{"compound": "AlIn3P4", "space_group": "R3m", "system": "+2.25% shear deformation between [11-20] and [0001]", "method": "DFT-PBEsol", "remark": "doubtful", "static dielectric constant": 13.0}
{"compound": "Pb4GaZnCo6", "space_group": "P6/mmm", "method": "DFT-PBEsol", "remark": "without LO-TO splitting", "highest optical phonon frequency at Γ [cm⁻¹]": 254}
{"compound": "ZrMo2O8", "space_group": "Pmn21", "system": "+0.8% biaxial strain in the (001) plane", "method": "DFT-PBEsol", "calculated band gap Eg [eV]": 3.15}
{"compound": "SrB2SiO6", "space_group": "R-3", "system": "lattice parameters set to CaB2SiO6 values", "method": "optB86b-vdW", "calculated band gap Eg [eV]": 5.63}